First-principles data

Ga2BAlN3Sb (Pm, monoclinic) by r2SCAN meta-GGA => Sb-site bond length averaged over the 2 nearest neighbours 2.244 Å